With ωB97M-V//ωB97X-D3(BJ), we obtain for electron-impact cracking of RuO(OH)₂ gas to RuO(OH)⁺ + OH + 2e⁻ (remark: not checked against measurements; a ground state's spin is unsure) a thermochemical threshold energy at 0 K of 11.65 eV. With B2GP-PLYP-D3(BJ)//ωB97X-D3(BJ), we obtain for the gas-phase dissociative electron attachment e⁻ + ScCl3(SMe2) → ScCl2(SMe2) + Cl⁻ (remark: not checked against measurements) a thermochemical threshold energy at 0 K of 1.94 eV. With r2SCAN-D4//ωB97X-D3(BJ), we obtain for the gas-phase DI channel e⁻ + InF₃(CO) → 2e⁻ + InF₂(CO)⁺ + F (remark: not checked against measurements) a thermochemical threshold energy at 0 K of 12.82 eV. Calculations on the gas-phase dissociative electron attachment e⁻ + EtCpH → C6H7⁻ (SMILES [CH2]C1=CC=CC1) + CH3 (parent molecule: 1-ethylcyclopentadiene) with B2GP-PLYP-D3(BJ)//ωB97X-D3(BJ) (remark: not checked against measurements) yield a thermochemical threshold energy at 0 K of 2.33 eV. Calculations on the gas-phase dissociative ionization e⁻ + RhCp(CO)(PH3) → RhCp(CO) + PH3⁺ + 2 e⁻ with PBE0-D3(BJ)//ωB97X-D3(BJ) (remark: not checked against measurements; a ground state's spin is unsure) yield a thermochemical threshold energy at 0 K of 11.80 eV. With r2SCAN-D4//ωB97X-D3(BJ), we obtain for the gas-phase dissociative ionization e⁻ + InCpCl2 → InCpCl⁺ (rearranged) + Cl + 2 e⁻ (remark: not checked against measurements) a thermochemical threshold energy at 0 K of 10.71 eV. With r2SCAN-D4//ωB97X-D3(BJ), we obtain for the gas-phase ion-pair formation e⁻ + SnF4(py) → SnF4⁻ + pyridine⁺ + e⁻ (py: pyridine) (remark: not checked against measurements) a thermochemical threshold energy at 0 K of 7.62 eV. Calculations on the gas-phase ion-pair formation e⁻ + Al(tBu)Cl2 → AlCl2⁻ + tBu⁺ + e⁻ with CCSD(T)//ωB97X-D3(BJ) (remark: not checked against measurements) yield a thermochemical threshold energy at 0 K of 7.53 eV. With r2SCAN-D4//ωB97X-D3(BJ), we obtain for the gas-phase ion-pair formation e⁻ + Ga(CH2tBu)Cl2 → GaCl2⁻ + CH2tBu⁺ (rearranged) + e⁻ (remark: not checked against measurements) a thermochemical threshold energy at 0 K of 6.42 eV. With CCSD(T)//ωB97X-D3(BJ), we obtain for the gas-phase dissociative ionization e⁻ + GaMeF2 → GaF2⁺ + CH3 + 2 e⁻ (remark: not checked against measurements) a thermochemical threshold energy at 0 K of 12.60 eV. With B2GP-PLYP-D3(BJ)//ωB97X-D3(BJ), we obtain for the gas-phase dissociative electron attachment e⁻ + MoO2EtCl → MoO2Et⁻ (rearranged) + Cl (remark: not checked against measurements) a thermochemical threshold energy at 0 K of 1.76 eV. Calculations on the gas-phase dissociative ionization e⁻ + BMe(OH2) → BMe + H2O⁺ + 2 e⁻ with PBE0-D3(BJ)//ωB97X-D3(BJ) (remark: not checked against measurements) yield a thermochemical threshold energy at 0 K of 12.63 eV.